Computed values

amorphous SiO2 surface carrying 4.1 × 10¹⁴ OH/cm², band of the symmetric Si-O stretch of OH bonded to Si (mixed with the Si-O stretch of OH bonded to Si; bend of OH bonded to Si; one mode per cell) at the reacting site before the step O-H* + SiMe3Cl → O-SiMe3* + HCl, 1.5 nm² cell by rev-vdW-DF2 (remark: one small patch, and a learned potential made the glass) => mean length of the stretching bonds 1.624 Å